Simulation summary

gaseous Ti(NMe2)3(OSiH3), name: tris(dimethylamido)(siloxo)titanium / ωB97X-D3(BJ) / distance from the titanium centre to a ligand nitrogen atom: 1.877 Å / r(Ti-O): 1.846 Å / N-Ti-N bond angle: 107 ° / N-Ti-O bond angle: 112 °
bare Pd(111), Ti atom (in Cl3Ti; bonded to 3 Cl, and to 3 Pd of the surface) of the adsorbed product of the step TiCl4 → TiCl3* + Cl*, coverage 0.95 per nm² / RPBE ΔSCF on r²SCAN+rVV10 geometries (remark: its lab check passed, but had no case like this; its calibration, in a metal, may not carry over; the product may have lower forms; less sure for a transition metal in a compound) / Ti 2p3/2 core-level binding energy relative to E_F (calibrated against one experimental peak): 455.18 eV
amorphous In-Ga-Zn oxide (In:Ga:Zn = 2:1:2), O atom (bonded to 1 In, 1 Ga and 2 Zn; 3.75 Å from the defect) at interstitial H (charge -1; as H on metal; nearest metals Ga at 1.6 Å, Ga at 1.9 Å, Zn at 3.1 Å, In at 3.1 Å and Ga at 3.4 Å) / r²SCAN (remark: not checked against measurements; a learned potential made the glass; usually not the lowest form at this charge; includes a lasting rearrangement of the glass; without the cell's charged background, about 0.2 eV higher per unit of positive charge; with the core hole its sign may differ) / initial-state O 1s binding energy relative to the average for oxygen in the defect-free film: 0.12 eV / change in the atom's initial-state O 1s binding energy on introducing the defect: -0.20 eV
HfZrO4 (space group Pc), N on O's site next to W on Hf's site, polar orthorhombic phase, Hf and Zr in alternate (001) planes, charge 0, spin 1/2, on the O site with 2 Hf and 1 Zr at a mean 2.11 Å, about C1 symmetry, nucleus: Zr with 7 O at 2.04 to 2.28 Å, 3.4 Å from the atom with the most spin / PBEsol on HSE06 geometries (remark: hardly checked against measurements for such a metal; the isotropic part lacks core polarization) / Zr-91 spin-dipolar hyperfine constant A_dip (A∥ = A_iso + 2A_dip): -0.94 MHz
Si vacancy with added 4 H near the interface of SiO2 on the polar faces of 4H-SiC, 0.7 Å from the SiO2/4H-SiC(0001) Si-face interface (interface 1), on the 4H-SiC side / HSE (remark: one site in one model; the defect moves or rebonds away from this site; includes a wider rearrangement of the stack; not checked against measurements) / E_b relative to 4 free H atoms (positive if bound), at fixed charge q = 0: 15.51 eV / binding energy (positive if bound) relative to 4 free H atoms (Fermi level at the VBM of 4H-SiC): 12.11 eV / binding energy (positive if bound) relative to 4 free H atoms (Fermi level at mid-gap of 4H-SiC): 14.85 eV
aqueous-phase Si–O bond scission in the SiO2 cluster model SiF3-OSi(OH)3 by HO2⁻ without O–O cleavage in the anion, with 3 extra explicit water molecules and 1 M etchant, via an associative route / r²SCAN-D4/SMD//B3LYP-D4 (remark: this method missed its lab check) / Gibbs free energy barrier at 25 °C (largest rise from the reactants or any preceding minimum): 41.6 kJ/mol / log10 of the Eyring rate constant per bond (s⁻¹) at 25 °C and 1 M etchant: 5.5
alpha-Al2O3, Zr_{Al}-Cl_{O} pair, charge +1, spin 1/2, about C1 symmetry, nucleus: Al with 6 O at 1.80 to 1.99 Å, 3.18 Å from the atom with the most spin / HSE (remark: the isotropic part lacks core polarization) / a_iso(²⁷Al): 15.0 MHz / ²⁷Al anisotropic hyperfine constant b (A∥ = a + 2b): 0.80 MHz
the reaction TaBr5* → TaBr4* + Br* on Si-terminated TaSi2(10-12) precovered with 6.5 I per nm², 1.53 nm² cell / harmonic transition-state theory on rev-vdW-DF2 (remark: this method missed its lab check on clean surfaces' barriers; the surface itself rearranges; an adsorbed state may be short-lived; the layer rearranges into a higher form than its reference, and a lower one may exist; the search may have missed a lower arrangement of the layer; only an estimate, as no saddle converged; may be too fast, as any rise to the separated fragments isn't counted) / log10 of the forward rate constant in s⁻¹ at 200 °C: -3.9 / log10 of the forward rate constant in s⁻¹ at 300 °C: -0.9 / log10 of the forward rate constant in s⁻¹ at 400 °C: 1.1
t-phase Hf0.5Zr0.5O2 (P42/nmc) with 3.12% Sr (cation-site basis) and 1.56% compensating O vacancies (O-site basis), coherent with the (111) plane of the polar phase at 0% biaxial strain, in its own most stable orientation, one SQS supercell (Zr16Hf15SrO63) / r²SCAN+rVV10 / average AIM (Bader) charge of Zr: 2.69 e
2H-WSe2, point defect V_{W}, μ_tot(q = -2) = 2 μB, μ_tot(q = -3) = 1 μB / HSE (remark: the spin is unsure; an unsure charge correction) / ΔQ (-2/-3): 2.33 amu^½ Å / ΔR_max between charge states -2 and -3: 0.08 Å
α-cristobalite SiO2(101) with 4.9 Q³ silanols/nm², O atom (in C4H11HfO2; bonded to C and Hf; one of 2 alike) of the adsorbed product of the step O-Hf(OEt)3* → O-HfH(OEt)2* + MeCH=O (earlier: Hf(OEt)4 monomer binds at O-H and loses OEt as EtOH), at a coverage of 0.61/nm² / r²SCAN ΔSCF on r²SCAN+rVV10 geometries (remark: its lab check passed, but had no case like this; the product may have lower forms) / O 1s binding energy (referenced to the vacuum level of the adsorbate-free surface, calibrated to one measured line): 536.83 eV / E_B(O 1s) − E_B(substrate O 1s): -1.14 eV / O 1s BE shift from the substrate line (initial-state part only): -0.65 eV / final-state relaxation term in BE(O 1s) − BE(substrate O 1s): -0.49 eV
Sn-doped tetragonal HfO2 (P42/nmc) with 6.25% of the cation sites substituted, coherent with the (001) plane of the polar phase at 0% biaxial strain, in its own most stable orientation, one SQS supercell (Hf30Sn2O64) / r²SCAN+rVV10 (remark: not checked against measurements; the tetragonal cell is distorted, and is tetragonal only on average) / average high-frequency dielectric constant ε_∞: 4.69
third intermediate in the aqueous cleavage of the Si-N bond of Si(OH)F2-NHSiH3 (a cluster model of silicon nitride) by F⁻ with NH4⁺, 3 further explicit waters, etchant at 1 mol/L, its parts already together, associative path; at this point: adduct / ωB97M-V/SMD//B3LYP-D4 / bond order (Wiberg) of the Si–N linkage to the departing fragment: 0.37 / IAO net charge q(Si) of the central atom: 1.96 e / IAO charge on the leaving N: -0.94 e
C interface diffusion at the Cu(111) ∥ Ru(0001) CSL interface, heterointerface cell of 13:12 surface cells at 16.1°, Ru lattice strained to fit by -2.7% and -2.7% / GGA-PBEsol (remark: the same calculation in r2SCAN missed its lab check; an idealized interface) / activation energy for migration of interstitial C along [-101]: 1.08 eV / activation energy for migration of interstitial C along [1-21]: 1.08 eV
TiAl3 (space group I4/mmm, tetragonal), vacancy-assisted potassium migration, Al-substitutional, in a pair with V_Al, rich limits at Δμ_i = 0 or zero vacancy formation energy, whichever is reached first, without other compounds / r²SCAN (remark: this method missed its lab check; diffusion in real samples may be far faster) / activation energy for diffusion including vacancy formation in the titanium-rich limit: 2.86 eV / activation energy for diffusion including vacancy formation in the aluminum-rich limit: 3.44 eV
gas-phase dissociative ionization e⁻ + PMe2(tBu) → PMe(tBu) + CH3⁺ + 2 e⁻ / r²SCAN-D4//ωB97X-D3(BJ) (remark: not checked against measurements) / 0 K thermochemical threshold energy: 12.97 eV